Crystal & Symmetry & Theory & Cell volume per atom [Å^3/atom] \\
\hline
orthorhombic ZrHfO₄ & Cmmm, No. 65 & MACE-MPA-0 (machine-learned potential) & 13 \\
orthorhombic Ta₂MoSi₆ & C222, No. 21 & PET-MAD-S 1.6 (machine-learned potential) & 14 \\
cubic Pt₃Al & Pm3̄m, No. 221 & SevenNet-0 (machine-learned potential) & 15 \\
monoclinic PtPdSi₂ & Pm, No. 6 & PBEsol & 15 \\